r2SCAN predicts that Al in an interstitial position (Al_i) in sinoite (Si2ON2) (remark: the guest may have taken a host atom's site) has a closest aluminum–oxygen distance, charge state 0 of 1.72 Å and a closest aluminum–oxygen distance, charge state -1 of 1.73 Å.
r2SCAN predicts that Al in an interstitial position (Al_i) in rhombohedral BaTiO3 has a closest aluminum–oxygen distance, charge state +3 of 1.78 Å and a closest aluminum–oxygen distance, charge state +2 of 1.79 Å.
DD-RSH-CAM gives Al in an interstitial position (Al_i) in tetragonal hafnium oxide (HfO2) [P42/nmc] (remark: this charge state isn't settled) a closest aluminum–oxygen distance, charge state +3 of 1.84 Å, a closest aluminum–oxygen distance, charge state +2 of 1.82 Å and a closest aluminum–oxygen distance, charge state +1 of 1.82 Å.